[HSEsol] NbW2Mo2S10 in Cm, sheet, 1 layer: calculated band gap = 0.00 eV
[r2SCAN] Ba3NiS4 in R-3c: magnetic moment = 0.25 Bohr magnetons per atom
[r2SCAN+SOC] Be17Zr2 in R-3m, neutral vacancy on the zirconium sublattice, in the beryllium-rich limit, using a cell of 38 atoms: formation energy = 2.66 eV
[r2SCAN] LaPdCuSn2 in P4/nmm, (100) surface, 6.7 Å film: E_vac − E_F = 4.00 eV
[HSE06] MoAl5 in P6322, gold on the molybdenum site, substituted fraction x = 1/8: energy of substitution = 1.90 eV
[HSE06] NbNi2Al in P63/mmc, neutral Al vacancy, 32-atom cell: D(E) averaged from about 0.4 eV below to about 0.4 eV above E_F = 0.410 states/eV per atom
[vdW-DF2] BaLaAgS3 in P21/m: average electron effective mass = 0.82 m0
[LDA] Pb4O7Br in Imm2, pair in the close arrangement (remark: doubtful: it includes the strain energy of another functional's geometry): pair interaction energy (negative = attractive) = 0.983 eV
[r2SCAN] V4CrMn3 in P4/mmm: D(E) averaged from about 0.2 eV below to about 0.2 eV above E_F = 0.583 states/eV per atom
[r2SCAN] Mo3WRu10Cu2 in Imm2: D(E) averaged from about 0.4 eV below to about 0.4 eV above E_F = 0.744 states/eV per atom, ΔH_mix relative to W2Ru5Cu (Amm2) and Mo2Ru5Cu (Amm2) = -0.133 meV per atom
[PBEsol] ZnVO3(001) surface in P-1, film 19.9 angstroms in thickness: calculated band gap = 0.18 eV
[PBEsol] CsCdBiBr6 in P312 (remark: doubtful): reciprocal of the direction-averaged inverse hole effective mass = 6.326 m0
[MS1] Rb2Li4Br5Cl in C2: average electron effective mass = 0.40 m0
[r2SCAN+D3(BJ)-ATM+SOC] LaPdCd(10-10) surface in P-62m, film 13.2 angstroms in thickness: specific surface energy = 1.30 J/m²
[WC] TaRh3, (111) surface slab, film thickness ~11 Å: E_vac − E_F = 4.87 eV
[vdW-DF] Ag5CuAu in P2/m: D(E) averaged from about 0.4 eV below to about 0.4 eV above E_F = 0.250 states/eV per atom
[r2SCAN] Mg2Pd3Sn2 in R3m, silver on the palladium site (site 2 of 3), substituted fraction x = 1/12: lattice parameter a = 4.535 angstrom, length of lattice vector c = 21.94 angstrom, doped-site bond distance d_avg, averaged over the 11 nearest neighbours = 2.925 angstrom, volume change per atom = 1.154 %
[PBEsol] TiW3N4 in Imm2, (100) surface, 4.3 Å film: E_vac − E_F = 4.20 eV
[HSE06] BaPtTeO6 in P312: lattice parameter a = 5.235 angstrom, length of lattice vector c = 5.821 angstrom, crystallographic density D_x = 6.683 g/cm3, average nearest-neighbour interatomic distance = 2.027 angstrom, closest atom–atom distance = 1.937 angstrom
[r2SCAN] LaCoO3 in R-3c, neutral Li interstitial, 40-atom cell, from the pure elements (remark: doubtful: the cells may be in different spin or electronic states, so their differences needn't come from the stated change): formation energy = 0.74 eV
[rSCAN] TlNO2 in P3121: volume per atom = 16.2 Å³/atom
[r2SCAN] VIr3In2(101) surface in P4/mmm, film 11.2 angstroms in thickness: E_vac − E_F = 4.31 eV
[HSE06] BiIn3S6 in P21/m, (010) surface, 7.7 Å film: E_vac − E_CBM = 4.53 eV
[r2SCAN+D3(BJ)] NaMoO2 in P-1, neutral molybdenum on the sodium site (site 2 of 2), 32-atom host supercell, chemical potentials taken from the elemental phases: formation energy = 7.00 eV
[BEEF-vdW] Fe2Ge, (110) surface slab, roughly 11 Å in thickness, outermost Fe sites occupied by Ru: magnetic moment = 0.81 Bohr magnetons per atom
[PBEsol] Ag4Cu5 in Cm, palladium on the copper site (site 2 of 5), substituted fraction x = 1/20: D(E) averaged from about 0.4 eV below to about 0.4 eV above E_F = 0.299 states/eV per atom
[LDA] B19′ TiPd(010) surface, film 13.6 angstroms in thickness (remark: doubtful: it includes the strain energy of another functional's geometry): specific surface energy = 2.18 J/m²
[LDA] ScVO4 in C2/c, In substituting for V, 1 in 4: total spin moment per cell = 2 μ_B, maximum local spin moment = 0.642 μ_B
[PBEsol] CdHgSeTe(010) surface in Pmc21, film 7.7 angstroms in thickness: calculated smallest valence-to-conduction band gap at the same k-point = 0.826 eV
[PBEsol] Cs2MgCl4(001) surface in I4/mmm, film 8.4 angstroms in thickness: specific surface energy = 0.07 J/m²
[HSE06] YAgSSe(100) surface in P21, film 12.5 angstroms in thickness: valence band maximum below the vacuum level = 5.74 eV
[HSE06] Cs2NiBr5(100) surface in I4mm, film 11.3 angstroms in thickness: magnetic moment = 0.12 Bohr magnetons per atom